We ran DFT-PBEsol on BaCu2As2 [I4/mmm] (r2SCAN structure) and found that its product ρλ of resistivity and mean free path (constant mean free path, along a) is 12.6 ×10⁻¹⁶ Ω m², its product ρλ of resistivity and mean free path (constant mean free path, along c) is 20.8 ×10⁻¹⁶ Ω m² and its product ρλ of resistivity and mean free path (constant mean free path, from the conductivity's mean over directions) is 14.6 ×10⁻¹⁶ Ω m².

When Ru2Al3 [I4/mmm] (r2SCAN structure) is calculated with DFT-PBEsol, the product ρλ of resistivity and mean free path (constant mean free path, along a) is 13.7 ×10⁻¹⁶ Ω m², the product ρλ of resistivity and mean free path (constant mean free path, along c) is 31.0 ×10⁻¹⁶ Ω m² and the product ρλ of resistivity and mean free path (constant mean free path, from the conductivity's mean over directions) is 16.8 ×10⁻¹⁶ Ω m².

We ran DFT-r2SCAN on Ge$_5$Ir$_3$La$_2$ [No. 72] (relaxed using the r2SCAN functional, c the shortest axis and b the longest) and found that its product ρλ of resistivity and mean free path (constant mean free path, along a) is 36.0 ×10⁻¹⁶ Ω m², its product ρλ of resistivity and mean free path (constant mean free path, along b) is 33.5 ×10⁻¹⁶ Ω m², its product ρλ of resistivity and mean free path (constant mean free path, along c) is 30.1 ×10⁻¹⁶ Ω m² and its product ρλ of resistivity and mean free path (constant mean free path, from the conductivity's mean over directions) is 33.1 ×10⁻¹⁶ Ω m².

We ran DFT-r2SCAN on SrIrIn2 [Cmcm] (r2SCAN structure, axes a < c < b) and found that its product ρλ of resistivity and mean free path (constant mean free path, along a) is 13.2 ×10⁻¹⁶ Ω m², its product ρλ of resistivity and mean free path (constant mean free path, along b) is 34.8 ×10⁻¹⁶ Ω m², its product ρλ of resistivity and mean free path (constant mean free path, along c) is 14.6 ×10⁻¹⁶ Ω m² and its product ρλ of resistivity and mean free path (constant mean free path, from the conductivity's mean over directions) is 17.4 ×10⁻¹⁶ Ω m².

We ran DFT-PBEsol on Bi$_8$INi$_8$S [No. 75] (r2SCAN-optimized geometry) and found that its product ρλ of resistivity and mean free path (constant mean free path, along a) is 67.2 ×10⁻¹⁶ Ω m², its product ρλ of resistivity and mean free path (constant mean free path, along c) is 13.0 ×10⁻¹⁶ Ω m² and its product ρλ of resistivity and mean free path (constant mean free path, from the conductivity's mean over directions) is 28.1 ×10⁻¹⁶ Ω m².

We ran DFT-PBEsol on Be4B [P4/nmm] (r2SCAN structure) and found that its product ρλ of resistivity and mean free path (constant mean free path, along a) is 11.5 ×10⁻¹⁶ Ω m², its product ρλ of resistivity and mean free path (constant mean free path, along c) is 25.3 ×10⁻¹⁶ Ω m² and its product ρλ of resistivity and mean free path (constant mean free path, from the conductivity's mean over directions) is 14.0 ×10⁻¹⁶ Ω m².

We ran DFT-PBEsol on A15 Mo$_3$Si (remark: not checked against measurements) and found that its product ρλ of resistivity and mean free path (constant mean free path) is 9.61 ×10⁻¹⁶ Ω m².

We ran DFT-r2SCAN on CdLa$_2$Rh$_2$ [No. 127] (r2SCAN-optimized geometry) and found that its product ρλ of resistivity and mean free path (constant mean free path, along a) is 28.0 ×10⁻¹⁶ Ω m², its product ρλ of resistivity and mean free path (constant mean free path, along c) is 18.3 ×10⁻¹⁶ Ω m² and its product ρλ of resistivity and mean free path (constant mean free path, from the conductivity's mean over directions) is 23.8 ×10⁻¹⁶ Ω m².

We ran LAK on Al$_3$Pt$_2$ [No. 164] (remark: not checked against measurements) and found that its product ρλ of resistivity and mean free path (constant mean free path, along a) is 14.4 ×10⁻¹⁶ Ω m², its product ρλ of resistivity and mean free path (constant mean free path, along c) is 29.2 ×10⁻¹⁶ Ω m² and its product ρλ of resistivity and mean free path (constant mean free path, averaged over directions) is 17.3 ×10⁻¹⁶ Ω m².

When CLu$_5$Si$_3$ [No. 193] (r2SCAN-optimized geometry) is calculated with DFT-r2SCAN, the product ρλ of resistivity and mean free path (constant mean free path, along a) is 46.1 ×10⁻¹⁶ Ω m², the product ρλ of resistivity and mean free path (constant mean free path, along c) is 14.4 ×10⁻¹⁶ Ω m² and the product ρλ of resistivity and mean free path (constant mean free path, from the conductivity's mean over directions) is 26.6 ×10⁻¹⁶ Ω m².

We ran DFT-PBEsol on rock salt SY [No. 225] (r2SCAN-optimized geometry) and found that its product ρλ of resistivity and mean free path (constant mean free path) is 9.99 ×10⁻¹⁶ Ω m².

We ran DFT-HSE06 on In$_5$IrLa [No. 123] (r2SCAN-optimized geometry) and found that its product ρλ of resistivity and mean free path (constant mean free path, along a) is 17.0 ×10⁻¹⁶ Ω m², its product ρλ of resistivity and mean free path (constant mean free path, along c) is 26.2 ×10⁻¹⁶ Ω m² and its product ρλ of resistivity and mean free path (constant mean free path, from the conductivity's mean over directions) is 19.2 ×10⁻¹⁶ Ω m².

We ran DFT-HSE06 on I$_2$La [No. 139] (r2SCAN-optimized geometry) (remark: without dispersion, so weakly bound layers or chains may lie too far apart) and found that its product ρλ of resistivity and mean free path (constant mean free path, along a) is 28.2 ×10⁻¹⁶ Ω m², its product ρλ of resistivity and mean free path (constant mean free path, along c) is 1310 ×10⁻¹⁶ Ω m² and its product ρλ of resistivity and mean free path (constant mean free path, from the conductivity's mean over directions) is 41.9 ×10⁻¹⁶ Ω m².

We ran r2SCAN + SOC on CaGa [No. 63] (r2SCAN-relaxed structure, a < c < b) (remark: the lattice has imaginary phonons at 295 K in one or more functionals) and found that its product ρλ of resistivity and mean free path (constant mean free path, along a) is 9.49 ×10⁻¹⁶ Ω m², its product ρλ of resistivity and mean free path (constant mean free path, along b) is 37.3 ×10⁻¹⁶ Ω m², its product ρλ of resistivity and mean free path (constant mean free path, along c) is 32.0 ×10⁻¹⁶ Ω m² and its product ρλ of resistivity and mean free path (constant mean free path, from the conductivity's mean over directions) is 18.4 ×10⁻¹⁶ Ω m².

When TaNiB [Cmcm] (r2SCAN structure, axes c < a < b) is calculated with r2SCAN + SOC, the product ρλ of resistivity and mean free path (constant mean free path, along a) is 11.6 ×10⁻¹⁶ Ω m², the product ρλ of resistivity and mean free path (constant mean free path, along b) is 45.1 ×10⁻¹⁶ Ω m², the product ρλ of resistivity and mean free path (constant mean free path, along c) is 15.6 ×10⁻¹⁶ Ω m² and the product ρλ of resistivity and mean free path (constant mean free path, from the conductivity's mean over directions) is 17.4 ×10⁻¹⁶ Ω m².

We ran DFT-PBEsol on RhSnZr [No. 190] (r2SCAN-optimized geometry) and found that its product ρλ of resistivity and mean free path (constant mean free path, along a) is 100 ×10⁻¹⁶ Ω m², its product ρλ of resistivity and mean free path (constant mean free path, along c) is 15.2 ×10⁻¹⁶ Ω m² and its product ρλ of resistivity and mean free path (constant mean free path, from the conductivity's mean over directions) is 35.0 ×10⁻¹⁶ Ω m².